{"formula": "V_O near the m-HfO₂(001)/a-SiO₂ interface", "case": "1.9 Å from interface 2 in a-SiO₂, coordinated by 2 Si", "xc": "TASK", "remark": "one site in one model; a metastable level in HSE06; the same calculation in HSE06 missed its lab check", "thermodynamic transition level ε(+1/0) referenced to the valence band maximum of monoclinic HfO₂ [eV]": 0.60}